Within PET-MAD-S 1.6 (machine-learned potential), a neutral germanium-on-aluminum antisite (Ge_{Al}) in AlSr2GeAs [P-1, No. 2] (30-atom cell, μ_i = μ_i(pure element)) is found to have a defect formation enthalpy ΔH_f of 0.4 eV.